Crystal & System & Theory & Remark & Result \\
\hline
wurtzite-structure AlN containing 8.33 at.% calcium and 8.33 at.% zirconium relative to total cations & (0001) growth plane, 0% biaxial strain, one quasi-random Al$_{40}$Ca$_4$Zr$_4$N$_{48}$ simulation cell, free of domain walls & r²SCAN+rVV10 & this method missed its lab check & d33,f (clamped film, out-of-plane) 6.02 pm/V \\
aqueous reaction H2O2 + H16Si10 (SMILES [SiH2]1[SiH]2[SiH2][SiH]3[SiH2][SiH]1[SiH2][SiH]([SiH2]2)[SiH2]3) → H2O + H16OSi10 (SMILES O1[SiH2][SiH]2[SiH2][SiH]3[SiH2][SiH]1[SiH2][SiH]([SiH2]2)[SiH2]3) & pure water as a continuum only, non-dissociated solutes at 1 mol/L & r²SCAN-D4/SMD//B3LYP-D4 & checked against only a few measurements & Gibbs free energy of reaction at 25 °C -453.0 kJ mol⁻¹ \\
amorphous InGaZnO_x (In/Ga/Zn molar ratio 1/1/2) & Ga atom (bonded to 4 O; 3.68 Å from the defect) at interstitial H (charge -1; as a hydroxyl; nearest metals Zn at 2.4 Å, Ga at 2.6 Å, Ga at 2.7 Å, Zn at 3.0 Å and Ga at 3.0 Å) & DFT-r2SCAN & such values missed their lab check; a learned potential made the glass; metals trap two of the electrons, and in HSE06 such forms are almost never as stable as charge +1 & ⁷¹Ga quadrupolar coupling constant C_Q 9.2 MHz; η$_Q$ 0.56 \\
pristine Ru(0001) & O atom (in C5H7O2; bonded to C, and to Ru of the surface; O-C 1.31 Å, O-surface Ru 2.03 Å) of the adsorbed product of the step Cu(acac)2 → Cu(acac)* + acac*, adsorbate coverage of 0.99 per nm² & RPBE ΔSCF on r²SCAN+rVV10 geometries & its lab check passed, but had no case like this; the product may have lower forms & oxygen 1s electron binding energy below the Fermi level after calibration against a single experimental peak 530.54 eV \\